Simulation summary

reaction Al(N(CH3)2)3* → Al(N(CH3)2)2* + N(CH3)2* on Al/Sc-terminated Al3Sc(111) precovered with 2.0 acac per nm², 2.03 nm² cell, acac: acetylacetonate / r²SCAN+rVV10//rev-vdW-DF2 (remark: the same calculation in rev-vdW-DF2 missed its lab check on clean surfaces' barriers) / energy of the transition state relative to the gas-phase reactant -0.82 eV / energy of the transition state less that on the clean surface, both relative to the gas 0.80 eV
zinc-blende gallium monophosphide, As_Ga, charge -1, spin 1/2, about C3v symmetry, nucleus: P with 4 Ga at 2.36 Å, 5.91 Å from the atom with the most spin, mean of 6 alike / DD-PBE0 on HSE06 geometries (remark: a mean over unlike nuclei or directions) / net spin on the atom (in its Voronoi cell) 0.006 electrons